Q: What does r²SCAN give for a two-dimensional (2D) nanosheet of monoclinic PtSn₂ZrSe₈ (space group C2) (thickness of 2 layers)?
A: The E_vac − E_CBM is 5.03 eV.

Task: estimate the HLE16 result for the (010) surface of orthorhombic Ga₃In₂AsSb₄ (space group Imm2) (film 8.8 angstroms in thickness).
Answer: E_vac − E_CBM 4.83 eV

Task: estimate the MS1 result for the (110) surface of orthorhombic CsO (space group Cmce) (film 13.3 angstroms in thickness).
Answer: E_vac − E_CBM 0.61 eV

Task: estimate the r²SCAN result for the (100) surface of Cs2CdGeTe4 (space group I-42m) (18.0 Å film).
Answer: E_vac − E_CBM 4.05 eV

Task: estimate the r²SCAN result for the (112̄0) surface of rhombohedral InBiO₃ (space group R3c) (film 8.8 angstroms in thickness).
Answer: E_vac − E_CBM 3.53 eV

Q: What does r²SCAN+D3(BJ) give for a two-dimensional (2D) nanosheet of trigonal TiP₂O₆F₂ (space group P3̄) (thickness of 2 layers)?
A: The E_vac − E_CBM is 5.12 eV.

Q: What does SCAN+rVV10 give for the (001) surface of orthorhombic CdPb₂Te₃ (space group Immm) (film 13.2 angstroms in thickness)?
A: The E_vac − E_CBM is 4.03 eV.

Task: estimate the HSE06 result for the (010) surface of monoclinic Bi₄In₂Ba₃ (space group C2/m) (film 7.4 angstroms in thickness) (remark: doubtful: this k-mesh is coarse for a metal).
Answer: E_vac − E_CBM 3.02 eV

Q: What does r²SCAN+rVV10 give for a sheet of CrSCl (space group P3m1) (1 layer) (remark: doubtful)?
A: The E_vac − E_CBM is 4.87 eV.

Q: What does TASK give for the (100) surface of orthorhombic Al₃In₂P₂As₃ (space group Imm2) (film 4.1 angstroms in thickness)?
A: The E_vac − E_CBM is 2.96 eV.

Q: What does HSE06 give for the (112̄0) surface of wurtsalt ZrZnN₂ (space group P3m1) (film 8.2 angstroms in thickness)?
A: The E_vac − E_CBM is 1.65 eV.

Task: estimate the HSE06 result for the (010) surface of monoclinic ordered Hg₀.₄Zn₀.₆Te (space group Cm) (film 8.8 angstroms in thickness).
Answer: E_vac − E_CBM 3.63 eV

Task: estimate the r²SCAN result for the (100) surface of orthorhombic U₃O₈ (space group Cmmm) (film 6.9 angstroms in thickness).
Answer: E_vac − E_CBM 4.84 eV

Task: estimate the HSE12s result for the (100) surface of FrNa2P (space group Pmmn) (9.9 Å film).
Answer: E_vac − E_CBM 2.34 eV

Task: estimate the HISS+SOC result for the (010) surface of monoclinic InCuSrSe₃ (space group P2₁/m) (film 4.0 angstroms in thickness).
Answer: E_vac − E_CBM 3.18 eV

Task: estimate the PBEsol result for the (100) surface of tetragonal PbSr₄Se₅ (space group I4/m) (film 4.9 angstroms in thickness).
Answer: E_vac − E_CBM 3.25 eV

Q: What does r²SCAN give for the point defect V(Se)⁰ (next to 2 Sn and 1 Ti) in a sheet of SnTiS₃Se (calculated in a cell of 36 atoms) (remark: doubtful)?
A: The E_vac − E_CBM is 5.51 eV.

Task: estimate the HSE06 result for the (112̄0) surface of rhombohedral BiMgO₃ (space group R3̄) (film 11.1 angstroms in thickness).
Answer: E_vac − E_CBM 4.27 eV

Task: estimate the HSE06 result for the (010) surface of monoclinic Zr₂N₂O (space group C2/m) (film 8.5 angstroms in thickness).
Answer: E_vac − E_CBM 2.63 eV

Q: What does r²SCAN+rVV10 give for the point defect Cr(Pt) in a sheet of Pt₃MnO₈ (1 of 9 replaced)?
A: The E_vac − E_CBM is 7.14 eV.

Task: estimate the PBEsol result for the (112̄0) surface of rhombohedral InYSe₂ (space group R3m) (film 4.0 angstroms in thickness).
Answer: E_vac − E_CBM 3.20 eV

Task: estimate the HSE06 result for the point defect In(Mn) in a sheet of HMnCl₃ (1 of 6 replaced) (remark: not the ground state; doubtful).
Answer: E_vac − E_CBM 4.72 eV

Task: estimate the HLE17 result for the (100) surface of MgZn2Se2Te (space group Imm2) (8.3 Å film).
Answer: E_vac − E_CBM 4.23 eV

Task: estimate the r²SCAN result for the (001) surface of monoclinic HgNa₂F₄ (space group C2/m) (film 15.3 angstroms in thickness).
Answer: E_vac − E_CBM 3.88 eV